Computed values

We ran r2SCAN on Tl5HF4 in C2/m, monoclinic (in the Cs5HF4 lattice) and found that its mean electron mass is 0.77 electron masses.
We ran MS2 on NbOBrI2 in C2/m, monoclinic (P = 4 GPa) and found that its calculated band gap is 0.89 eV.
We ran LDA on SrHg2Ga2 in P4/nmm (remark: doubtful) and found that its density of states within about 0.2 eV of the Fermi level is 0.355 states/eV per atom.
We ran PBEsol on Pt4Ni3 in R3, rhombohedral (spins antiparallel between neighbouring (0001) planes) and found that its density of states within about 0.4 eV of the Fermi level is 1.830 states/eV per atom, its largest spin moment on one atom is 0.194 μB and its energy relative to the ferromagnetic start is 31.57 meV per Ni atom.
We ran revTPSS on ordered Zr0.25Hf0.75N in Cmmm, orthorhombic (in the ZrTi3N4 lattice) and found that its density of states within about 0.2 eV of the Fermi level is 0.250 states/eV per atom.
When SrN6 in P2_1/m, monoclinic is calculated with vdW-DF3-opt2, the calculated band gap is 3.83 eV.
When Ti5Ru3 in P4/mmm, tetragonal is calculated with TM, the calculated band gap is 0.00 eV.
We ran r2SCAN on AgNa2Cl3 in P-3m1 and found that its shear modulus (Hill average) is 13.42 GPa, its Young's modulus (Hill average) is 35.62 GPa, its elastic constant C11 is 52.74 GPa, its elastic constant C12 is 23.96 GPa and its elastic constant C13 is 27.00 GPa.